Computed values

- AlAuNb (P6<sub>3</sub>/mmc, #194): RPA@PBEsol (remark: doubtful: it includes the strain energy of another functional's geometry) E<sub>form</sub> -0.33 eV per atom
- Ca3Sb2S4Te2 (R-3m): DFT (LDA) E<sub>form</sub> -1.36 eV per atom
- Cu<sub>5</sub>Pd (R32, #155): DFT (PBEsol) E<sub>form</sub> -0.04 eV per atom
- Mg<sub>2</sub>SeTe<sub>5</sub>Zn<sub>4</sub> (P3m1, #156): DFT (PBEsol) E<sub>form</sub> -0.55 eV per atom
- F<sub>6</sub>LaPbRb (P3, #143): DFT (LDA) (remark: doubtful: it includes the strain energy of another functional's geometry) E<sub>form</sub> -3.45 eV per atom
- F<sub>4</sub>Rb<sub>2</sub>Ta (Fmmm, #69): hybrid DFT (HSE06) E<sub>form</sub> -2.08 eV per atom
- Au<sub>3</sub>PS<sub>4</sub> (P-43m, #215): BLYP E<sub>form</sub> 0.10 eV per atom
- CuOSeY (P4/nmm, #129): hybrid DFT (HSE06) E<sub>form</sub> -2.21 eV per atom
- NbNi<sub>4</sub> (I4/m, #87): r2SCAN-L E<sub>form</sub> -0.19 eV per atom
- GeS<sub>2</sub>Sb<sub>2</sub>Te<sub>2</sub> (R3m, #160): DFT (LDA) E<sub>form</sub> -0.20 eV per atom
- Au2CdGeTe4 (I-42m): OFR2 E<sub>form</sub> -0.11 eV per atom
- GeNbTa (I4mm, #107): WC (remark: doubtful: it includes the strain energy of another functional's geometry) E<sub>form</sub> -0.23 eV per atom
- GaPdZr (P-6m2, #187): hybrid DFT (HSE06) E<sub>form</sub> -0.84 eV per atom
- Al<sub>5</sub>AsPSb<sub>3</sub> (R3m, #160): vdW-DF-cx (remark: doubtful: it includes the strain energy of another functional's geometry) E<sub>form</sub> -0.24 eV per atom
- Cu<sub>3</sub>Mg<sub>3</sub>S<sub>4</sub>Te<sub>2</sub> (P3m1, #156): DFT (r2SCAN) E<sub>form</sub> -0.64 eV per atom
- Fe3Ni4Ga (P4/mmm): DFT (r2SCAN) E<sub>form</sub> -0.16 eV per atom
- S<sub>4</sub>Se<sub>2</sub>Sn<sub>2</sub>Zr (Cm, #8): r2SCAN+rVV10 E<sub>form</sub> -0.92 eV per atom
- AsGe<sub>3</sub>PbSb<sub>3</sub>Sr<sub>2</sub> (Cm, #8): MACE-MPA-0 (machine-learned potential) E<sub>form</sub> -0.30 eV per atom
- AgCsTe (P6<sub>3</sub>/mmc, #194): DFT (PBEsol) E<sub>form</sub> -0.64 eV per atom
- In<sub>2</sub>Pd (I4/mcm, #140): r2SCAN+SOC E<sub>form</sub> -0.44 eV per atom
- Cr<sub>5</sub>Ga<sub>2</sub>Hf (P-4m2, #115): hybrid DFT (HSE06) (remark: doubtful: the reference from which the result counts may be unsound) E<sub>form</sub> 0.75 eV per atom
- AgCu<sub>5</sub>Ru<sub>2</sub> (P4/mmm, #123): DFT (r2SCAN) E<sub>form</sub> 0.28 eV per atom
- Mn<sub>4</sub>NiPt<sub>3</sub> (P4/mmm, #123): hybrid DFT (HSE06) E<sub>form</sub> -0.70 eV per atom
- ScLuTe3 (Cmc21): r2SCAN+rVV10 E<sub>form</sub> -1.45 eV per atom
- NiSi (P4/nmm, #129): DFT (r2SCAN) E<sub>form</sub> -0.41 eV per atom [experiment: NiSi (Pnma): formation enthalpy -20.6 kcal/mol (298 K)]
- PtTa (P4/mmm, #123): PET-OMat-S (machine-learned potential) E<sub>form</sub> -0.65 eV per atom
- AlAsGa<sub>4</sub>P<sub>4</sub> (Imm2, #44): DFT (r2SCAN) E<sub>form</sub> -0.55 eV per atom
- Pb<sub>2</sub>S<sub>3</sub>Se<sub>3</sub>Ti (P3m1, #156): rVV10 E<sub>form</sub> -0.41 eV per atom
- Fr2CaTe2 (Ibam): DFT (PBEsol) E<sub>form</sub> -1.19 eV per atom
- AgLiSe<sub>6</sub>Ta<sub>2</sub> (R3, #146): DFT (r2SCAN) E<sub>form</sub> -0.71 eV per atom
- PtRu (P-6m2, #187): DFT (LDA) E<sub>form</sub> 0.12 eV per atom
- AlCa<sub>2</sub>Ge (Cmcm, #63): DFT (LDA) E<sub>form</sub> -0.53 eV per atom